clean Si(001)-(2×1) surface, reaction SiH2Cl2(g) → SiHCl2* + H* (dissociative adsorption) at facing atoms of two dimer rows (bare Si and bare Si), 2.36 nm² cell
functional: r²SCAN+rVV10
remark: not checked against measurements
precursor-state adsorption energy before reaction (negative = bound): -0.40 eV

α-cristobalite SiO₂(101) surface with 4.9 single silanols/nm², etch step (*O)3Si(CF3) + HF(g) → (*O)2SiF(CF3) + *OH (HF breaking the Si-O back bond), 1.63 nm² cell
functional: HSE06-D3(BJ)//r²SCAN+rVV10 with a CCSD(T) cluster correction
remark: not checked against measurements
adsorption energy of the pre-reaction complex (negative if exothermic): -0.47 eV
product energy relative to the separated reactants: -0.25 eV

GaN(10-10), with one OH on each top Ga and one H on each top N, etch step *Ga + *NH2 + HF(g) → *Ga-F + NH3(g) (HF turning NH2 into NH3; once the site has reacted with 1 HF), 0.99 nm² cell
functional: r²SCAN+rVV10
remark: not checked against measurements
adsorption energy of the pre-reaction complex (negative if exothermic): -0.79 eV
overall reaction energy (isolated reactants to isolated products): -0.17 eV
energy of reaction for the most favourable site examined, with reactants and products at infinite separation: -0.64 eV
adsorbed product complex energy with respect to the isolated reactants: -0.81 eV

hydroxylated monoclinic ZrO2(-111), with 4.5 bridging OH per nm², reaction O-H* + InMe3 → O-InMe2* + CH4 (first ligand exchange), 1.33 nm² cell
functional: rev-vdW-DF2//r²SCAN+rVV10
remark: not checked against measurements; includes a rearrangement of the surface
energy of adsorption of the unreacted species (exothermic taken as negative): -1.07 eV